Simulation summary

When Pb<sub>2</sub>TiVO<sub>6</sub> (P4/mmm, tetragonal) is calculated with SCAN, the calculated band gap is 0.00 eV.
When Ti3TaCo8 (R3m) is calculated with DFT (PBEsol) (remark: doubtful), the largest atomic spin magnetic moment is 0.157 μB.
When SiS2 (P6222) is calculated with HSE06@PBE, the calculated band gap is 3.02 eV.
In experiments on ZnSe (P63mc), the band gap is 2.83 eV (wurtzite, 300 K, direct). We ran HSE06@PBE on wurtzite zinc selenide and found that its calculated minimum vertical band gap is 2.337 eV.
When NiSn<sub>3</sub>P<sub>4</sub> (I-42m, tetragonal) (pressure: 4 GPa) is calculated with DFT (PBE) (remark: doubtful), the electronic density of states near the Fermi level (within about 0.2 eV) is 0.069 states/eV per atom.
When ordered CdS<sub>0.5</sub>Te<sub>0.5</sub> (R3m, rhombohedral) is calculated with PET-OMat-S (machine-learned potential), the Voigt–Reuss–Hill shear modulus is 12.27 GPa, the Young's modulus (Voigt–Reuss–Hill average) is 33.52 GPa, the elastic stiffness coefficient c<sub>11</sub> is 63.52 GPa, the elastic stiffness coefficient c<sub>12</sub> is 30.86 GPa, the elastic stiffness coefficient c<sub>13</sub> is 28.49 GPa and the elastic stiffness coefficient c<sub>33</sub> is 70.76 GPa.
We ran SevenNet-l3i5 (machine-learned potential) on Zr<sub>5</sub>SiSn<sub>3</sub> (P6<sub>3</sub>/mcm, hexagonal) and found that its E<sub>form</sub> is -0.72 eV/atom.
We ran DFT (PBEsol) on PdNiGe<sub>2</sub> (P2<sub>1</sub>/c, monoclinic) (biaxially strained by -1.5% in the (001) plane) and found that its calculated band gap is 0.00 eV.
We ran DFT (PBEsol) on Ge<sub>7</sub>SnS<sub>4</sub>Se<sub>4</sub> (Cmmm, orthorhombic) and found that its E<sub>form</sub> is -0.27 eV/atom.
When VWO<sub>5</sub> (I4mm, tetragonal) (pressure: 7.5 GPa) is calculated with DFT (r2SCAN), the unit-cell edge length a is 5.069 Å, the cell length c is 8.564 Å, the density is 4.751 g/cm^3, the average nearest-neighbor distance ⟨d<sub>NN</sub>⟩ is 1.787 Å, the shortest bond length from W to its first coordination sphere is 1.789 Å and the maximum first-shell bond length around tungsten is 1.856 Å.
We ran DFT (PBEsol) on HfNiGe<sub>2</sub>Si<sub>2</sub> (C2, monoclinic) (pressure: 5 GPa) and found that its calculated band gap is 0.00 eV.
We ran DFT (r2SCAN) on Na<sub>3</sub>SbSeS<sub>3</sub> (R3m, rhombohedral) (biaxially strained by -1.5% in the (0001) plane) and found that its electron effective mass is 0.87 m_0.